Computed values

formula	space group	case	functional	result
one Ru atom on free-standing graphene with a four-atom hole (one C and its three neighbours) whose 6 rim atoms each carry one H	-	where it lands, in a periodic sheet of 74 atoms	r2SCAN+rVV10	electron work function at the surface on the atom's side 4.00 eV
Pt	Fm-3m	close-packed B-type step (triangular microfacet) on the (111) surface, unreconstructed, one layer high, from the vicinal (775) surface with terraces 15.2 Å wide, for the Pt atom with 11 neighbours within 3.32 Å	DFT-PBEsol	atomic shift from the bulk-truncated position perpendicular to the vicinal plane (positive toward the vacuum) 0.20 Å; mean bond strain with respect to the bulk crystal 1.3 %; mean energy of the filled d states (E_F set to zero) -2.98 eV